- ZnCuBaAs2 (I-4m2): r2SCAN meta-GGA ρ0λ along c 26.85 10⁻¹⁶ Ω m²
- TiHf2N3 (I4/mmm): r2SCAN meta-GGA ρ0λ along c 19.70 10⁻¹⁶ Ω m²
- InSr3O (Pm-3m), -2% (001) biaxial strain: DFT (PBEsol) ρ0λ along c 30.35 10⁻¹⁶ Ω m², mean in-plane stress (negative in compression) -1.126 GPa
- YIn2Si2 (I4/mmm): DFT (PBEsol) ρ0λ along c 5.824 10⁻¹⁶ Ω m²
- HfPdZnSi2 (I-4m2): r2SCAN meta-GGA ρ0λ along c 41.06 10⁻¹⁶ Ω m²
- CaPt3P (I4mm): r2SCAN meta-GGA ρ0λ along c 8.885 10⁻¹⁶ Ω m²
- AlAuTa2 (I4/mmm): SOGGA ρ0λ along c 18.63 10⁻¹⁶ Ω m²
- VTa (P4/mmm), superlattice with a 3 + 3 repeat: DFT (PBEsol) ρ0λ along c 7.487 10⁻¹⁶ Ω m²